First-principles data

[DFT-HSE06] AlRh2NiC [P4/mmm]: density of states within about 0.2 eV of the Fermi energy = 0.296 states/eV per atom, polycrystalline shear modulus in the Voigt-Reuss-Hill approximation = 70.22 GPa, Hill-averaged Young's modulus = 192.3 GPa, C11 = 453.7 GPa, C12 = 171.3 GPa, C13 = 149.0 GPa
[DFT-PBEsol] GaInNAs [Pmn2_1], (001) biaxial strain, ε_∥ = -3%, ε_⊥ = 0: density of states within about 0.2 eV of the Fermi energy = 0.026 states/eV per atom, E(ε) − E(0) = 23.46 meV atom⁻¹, average in-plane stress (tensile positive) = -7.200 GPa
[LDA (VWN)] MgAgSn [F-43m]: density of states within about 0.2 eV of the Fermi energy = 0.360 states/eV per atom, average v_F = 9.769 10⁵ m/s
[DFT-PBEsol] NbPd2 [I4/mmm]: density of states within about 0.2 eV of the Fermi energy = 0.707 states/eV per atom, average v_F = 3.331 10⁵ m/s, polarization-averaged intraband plasma energy = 4.330 eV, free-carrier plasma energy in the ab plane = 4.249 eV, Drude ħω_p (c-axis component) = 4.487 eV, (ρλ)_avg over directions = 12.00 10⁻¹⁶ Ω m²
[DFT-r2SCAN] CaAuAl6 [P4/mmm]: density of states within about 0.2 eV of the Fermi energy = 0.163 states/eV per atom
[DFT-PBEsol] YHf2B6 [P6/mmm], in the ScHf2B6 lattice: density of states within about 0.2 eV of the Fermi energy = 0.145 states/eV per atom
[r2SCAN+D3(BJ)-ATM] Cu7Al [Fm-3m]: density of states within about 0.2 eV of the Fermi energy = 0.249 states/eV per atom
[DFT-HSE06] Co2AlSi2 [P-3m1], +1.5% biaxial strain in the (10-10) plane: density of states within about 0.2 eV of the Fermi energy = 0.220 states/eV per atom, E(ε) − E(0) = 7.320 meV atom⁻¹, average in-plane stress (tensile positive) = 6.390 GPa
[MN15-L] ZrTiIr6 [P4/mmm]: density of states within about 0.2 eV of the Fermi energy = 0.656 states/eV per atom
[rSCAN] Hf4AlSiC2 [P-6m2]: density of states within about 0.2 eV of the Fermi energy = 0.360 states/eV per atom
[DFT (LDA)] CsAs [Cmcm]: density of states within about 0.2 eV of the Fermi energy = 0.452 states/eV per atom
[DFT-r2SCAN] CaMg4Ge3 [P4/mmm]: density of states within about 0.2 eV of the Fermi energy = 0.155 states/eV per atom, polycrystalline shear modulus in the Voigt-Reuss-Hill approximation = 35.57 GPa, Hill-averaged Young's modulus = 87.94 GPa, C11 = 114.2 GPa, C12 = 18.30 GPa, C13 = 29.35 GPa